Computed values

Calculations on the gas-phase reaction MoH2Cp2 + Si(O)(OSiH3)2 → MoH(OSiH(OSiH3)2)Cp2 (second reactant: a molecular model of a silanone, which is an Si=O; surface modeled: silica) with ωB97X-D3(BJ) yield a molar activation entropy from infinitely separated reactants along the singlet reaction path at 1 bar and 298 K of -192.9 J/(mol K) and a zero-point energy correction to the activation enthalpy from separated reactants (singlet pathway) of 4.9 kJ/mol.
With ωB97X-D3(BJ), we obtain for the gas-phase protolysis Ru(CH3)Cp(CO)2 + N2H4 → Ru(NH2NH)Cp(CO)2 + CH4 a molar activation entropy from infinitely separated reactants along the singlet reaction path at 1 bar and 298 K of -169.6 J/(mol K) and a zero-point energy correction to the activation enthalpy from separated reactants (singlet pathway) of -10.5 kJ/mol.
Calculations on the gas-phase reaction MoOF4 + Si(NH2)4 → MoO(NH2)F3 + SiF(NH2)3 (second reactant: a molecular model of an amino group; surface modeled: silicon nitride) with ωB97X-D3(BJ) yield a molar activation entropy from infinitely separated reactants along the singlet reaction path at 1 bar and 298 K of -170.1 J/(mol K) and a zero-point energy correction to the activation enthalpy from separated reactants (singlet pathway) of 5.5 kJ/mol.
Calculations on the gas-phase protolysis WOF4 + CH3OH → WO(CH3O)F3 + HF with ωB97X-D3(BJ) yield a molar activation entropy from infinitely separated reactants along the singlet reaction path at 1 bar and 298 K of -160.2 J/(mol K) and a zero-point energy correction to the activation enthalpy from separated reactants (singlet pathway) of -3.6 kJ/mol.